Computed values

Within DFT (r2SCAN), an orthorhombic Fe$_2$CoSi$_3$(131) slab (Cmmm) is found to have a surface energy of 1.4 J m⁻².

a monoclinic Yb$_2$TaN$_3$(112) slab (C2/c) was studied in DFT (r2SCAN) (remark: may be polar), where its surface energy equals 1.3 J m⁻².

Within DFT (r2SCAN), the (10-11) facet of barium platinate (P63/mmc, no. 194) (remark: perhaps lowered by a distortion) is found to have a surface energy of 0.8 J m⁻².

Within DFT (r2SCAN), a monoclinic La$_4$Si$_4$O$_{13}$(100) slab (Pc) is found to have a surface energy of 0.9 J m⁻².

Within DFT (r2SCAN), a hexagonal Mn$_3$GeAs$_2$(10-13) slab (P6$_3$/mmc) is found to have a surface energy of 1.1 J m⁻².

Within DFT (r2SCAN), the (100) surface of Hf2TiAl (I4/mmm) is found to have a surface energy of 1.8 J m⁻².

a monoclinic Tl$_2$HfO$_3$(10-1) slab (P2$_1$) was studied in r²SCAN+rVV10, where its surface energy equals 0.5 J m⁻².

Within DFT (r2SCAN), the (100) surface of SrLaAlTiO6 (Pmmm) is found to have a surface energy of 1.4 J m⁻².

a tetragonal BaLa$_2$ZnO$_5$(111) slab (I4/mcm) was studied in DFT (r2SCAN), where its surface energy equals 1.0 J m⁻².

an orthorhombic RhSiP(001) slab (Pmn2$_1$) was studied in DFT (r2SCAN), where its surface energy equals 1.5 J m⁻².

a trigonal La$_2$IrTa$_3$O$_{12}$(20-21) slab (P-31m) was studied in DFT (r2SCAN), where its surface energy equals 1.0 J m⁻².

a monoclinic Ti$_5$Ga$_2$(101) slab (P2$_1$/m) was studied in DFT-PBEsol, where its surface energy equals 2.2 J m⁻².

Within DFT (r2SCAN), an orthorhombic Ba$_3$NTe(013) slab (Imma) is found to have a surface energy of 0.4 J m⁻².

The (010) surface of FeW4(N3)23NBr (P1) was studied in r²SCAN+rVV10 (remark: perhaps lowered by a distortion), where its surface energy equals 0.2 J m⁻².

The (110) surface of Os4ZnAl6Ge (P2) was studied in DFT (r2SCAN) (remark: may be polar), where its surface energy equals 2.1 J m⁻².

a triclinic IrGe$_4$As$_3$(-111) slab (P1) was studied in r²SCAN+rVV10 (remark: may be polar), where its surface energy equals 1.2 J m⁻².

an orthorhombic Fe$_2$GaV$_3$O$_{12}$(100) slab (Cmcm) was studied in r²SCAN+U, where its surface energy equals 0.9 J m⁻².

Within DFT (r2SCAN), the (10-12) surface of Ti2TaC2N (P63/mmc) is found to have a surface energy of 2.7 J m⁻².

a monoclinic ZrTa$_5$C$_5$(101) slab (C2/m) was studied in DFT (r2SCAN), where its surface energy equals 2.0 J m⁻².

a gamma′-vanadium pentoxide(100) slab was studied in DFT (r2SCAN), where its surface energy equals 0.2 J m⁻².

Within DFT (r2SCAN), the (111) surface of Mg2WMoN4 (Pm) is found to have a surface energy of 1.3 J m⁻².

Within r²SCAN+rVV10, a triclinic Mg$_4$Sc$_5$In$_3$S$_{16}$(-111) slab (P1) is found to have a surface energy of 0.9 J m⁻².

a tetragonal YNi$_2$Si$_2$(105) slab (I4/mmm) (spin-paired calculation) was studied in DFT (r2SCAN), where its surface energy equals 1.8 J m⁻².

The (131) face of orthorhombic barium cuprate (BaCuO$_2$) (Cmcm) was studied in r²SCAN+U+rVV10, where its surface energy equals 1.0 J m⁻².